Calculated properties

Crystal, Space group, Case, Functional, Remark, Result
Ca3La6BC2Ga3, "C2/m, No. 12", -, optB88-vdW, -, density of states N(E) averaged over approximately E_F ± 0.4 eV 0.948 states/eV per atom
Zr4MoGa3, "I4/mcm, No. 140", at a pressure of 16 GPa, r2SCAN, -, density of states N(E) averaged over approximately E_F ± 0.4 eV 0.795 states/eV per atom
Ni6Al5Sn, Cmmm, -, r2SCAN, -, density of states N(E) averaged over approximately E_F ± 0.4 eV 0.390 states/eV per atom
HfCoGe, "Pnma, No. 62", uniaxial [010] strain of +1%, PBEsol, -, density of states N(E) averaged over approximately E_F ± 0.4 eV 0.709 states/eV per atom; E(ε) − E(0) 0.855 meV atom⁻¹; uniaxial tensile stress (negative in compression) 1.812 GPa
Pt2S2SeTe, P21/m, at 1 GPa, rSCAN, -, density of states N(E) averaged over approximately E_F ± 0.4 eV 0.225 states/eV per atom
GdSn3, "P4/mmm, No. 123", uniaxial [110] strain of -1%, PBEsol+U+SOC, -, density of states N(E) averaged over approximately E_F ± 0.4 eV 0.478 states/eV per atom; largest single-site spin moment (m_max) 6.905 Bohr magnetons; maximum absolute m_orb over all atomic sites 0.005 Bohr magnetons
Ta6MoW4Rh, "Imm2, No. 44", -, r²SCAN+rVV10, -, density of states N(E) averaged over approximately E_F ± 0.4 eV 0.522 states/eV per atom
Sr2Ni4Mg3Zn3, "P2/m, No. 10", -, LAK, -, density of states N(E) averaged over approximately E_F ± 0.4 eV 0.503 states/eV per atom
WMo10, "C2/m, No. 12", -, SOGGA, -, density of states N(E) averaged over approximately E_F ± 0.4 eV 0.639 states/eV per atom
Cu9Cd2Ge, "P4/mmm, No. 123", -, r²SCAN+SOC, -, density of states N(E) averaged over approximately E_F ± 0.4 eV 0.257 states/eV per atom
TaVIr10, "Imm2, No. 44", (001) plane strained biaxially by +3.6%, MVS, -, density of states N(E) averaged over approximately E_F ± 0.4 eV 0.882 states/eV per atom
ScPdGa, "Pnma, No. 62", -, r2SCAN, -, density of states N(E) averaged over approximately E_F ± 0.4 eV 0.491 states/eV per atom
NpNi2, R-3m, -, PBEsol, -, density of states N(E) averaged over approximately E_F ± 0.4 eV 1.956 states/eV per atom; largest single-site spin moment (m_max) 2.961 Bohr magnetons
Ga3NAs2, "P3m1, No. 156", -, LAK, -, density of states N(E) averaged over approximately E_F ± 0.4 eV 0.066 states/eV per atom
Hf3ZrS4Se4, "P-3m1, No. 164", fixed Hf3TiS4Se4 cell, rev-vdW-DF2, -, density of states N(E) averaged over approximately E_F ± 0.4 eV 0.141 states/eV per atom
La4AgS7, "C2/m, No. 12", (010) plane strained biaxially by +2.4%, r2SCAN, "doubtful: a missing or small moment may come from starting with too little spin, or none", density of states N(E) averaged over approximately E_F ± 0.4 eV 0.060 states/eV per atom
NbS2 (niobium disulfide), "C2/m, No. 12", -, r²SCAN+D3(BJ), doubtful: the cell's symmetry or starting geometry may have kept it from a lower structure, density of states N(E) averaged over approximately E_F ± 0.4 eV 0.517 states/eV per atom
WV3O8, Cmmm, -, r2SCAN, -, density of states N(E) averaged over approximately E_F ± 0.4 eV 0.344 states/eV per atom; spin polarisation in the vicinity of the Fermi level 98.54 %; largest single-site spin moment (m_max) 1.689 Bohr magnetons
Mn5Co3B8, "Cm, No. 8", -, PBEsol, "doubtful: the average over energy may be far from the value at the Fermi level itself, and can even change the other way", density of states N(E) averaged over approximately E_F ± 0.4 eV 0.688 states/eV per atom
Zr2Ti2Fe2As3, "Amm2, No. 38", -, HLE17, -, density of states N(E) averaged over approximately E_F ± 0.4 eV 0.964 states/eV per atom
Sn5Se6, "R-3m, No. 166", "+2% equibiaxial strain in (0001), other strain components zero", rev-vdW-DF2, -, density of states N(E) averaged over approximately E_F ± 0.4 eV 0.493 states/eV per atom; E(ε) − E(0) 6.070 meV atom⁻¹; average in-plane stress (tensile positive) 1.756 GPa
Nb12O29, "C2/m, No. 12", (100) plane strained biaxially by +1.6%, LDA, -, density of states N(E) averaged over approximately E_F ± 0.4 eV 0.174 states/eV per atom
MgSc3Ru6Ni2, R3m, -, r2SCAN, -, density of states N(E) averaged over approximately E_F ± 0.4 eV 0.783 states/eV per atom
Mo2CoPtAl8, "R3, No. 146", (10-10) plane strained biaxially by -1.5%, r2SCAN, -, density of states N(E) averaged over approximately E_F ± 0.4 eV 0.323 states/eV per atom; E(ε) − E(0) 6.423 meV atom⁻¹; average in-plane stress (tensile positive) -4.720 GPa
Ti3Co5Al4, Pmm2, -, r2SCAN, -, density of states N(E) averaged over approximately E_F ± 0.4 eV 0.565 states/eV per atom; spin polarisation in the vicinity of the Fermi level -1.90 %; largest single-site spin moment (m_max) 1.162 Bohr magnetons
W2Mo2CrN5, P3m1, -, LDA, -, density of states N(E) averaged over approximately E_F ± 0.4 eV 0.648 states/eV per atom
Ni8GaGe2, Immm, -, r2SCAN, -, density of states N(E) averaged over approximately E_F ± 0.4 eV 0.728 states/eV per atom; G_VRH 72.67 GPa; Young's modulus (Voigt–Reuss–Hill average) 193.3 GPa; isotropic Poisson ratio (VRH) 0.330; longitudinal wave velocity of the polycrystalline aggregate 5.666 km s⁻¹; transverse sound velocity v_t of the polycrystalline aggregate 2.853 km s⁻¹
Fe3Pt2PdNi6, "Pmm2, No. 25", at a pressure of 2.5 GPa, PBEsol, -, density of states N(E) averaged over approximately E_F ± 0.4 eV 0.939 states/eV per atom; spin polarisation in the vicinity of the Fermi level -56.92 %; largest single-site spin moment (m_max) 3.060 Bohr magnetons
LaCuNb2O7Br, P4/mmm, -, PBEsol+SOC, -, density of states N(E) averaged over approximately E_F ± 0.4 eV 0.190 states/eV per atom
Sc4Bi3Se, "Pm-3m, No. 221", "ordered, space group Immm, 50% unlike pairs", PBEsol, -, density of states N(E) averaged over approximately E_F ± 0.4 eV 0.396 states/eV per atom; G_VRH 37.27 GPa; Young's modulus (Voigt–Reuss–Hill average) 94.76 GPa; maximum phonon frequency at Γ (simulation cell) 239.1 cm⁻¹; total energy with respect to the Cmmm-ordered phase 18.19 meV atom⁻¹; isotropic Poisson ratio (VRH) 0.271
Mo2InGaO8, "Imm2, No. 44", at a pressure of 7.5 GPa, WC, -, density of states N(E) averaged over approximately E_F ± 0.4 eV 0.367 states/eV per atom; spin polarisation in the vicinity of the Fermi level 35.09 %; largest single-site spin moment (m_max) 0.978 Bohr magnetons
W4PtGaS8, F-43m, -, PBEsol, "doubtful: the average over energy may be far from the value at the Fermi level itself, and can even change the other way", density of states N(E) averaged over approximately E_F ± 0.4 eV 0.454 states/eV per atom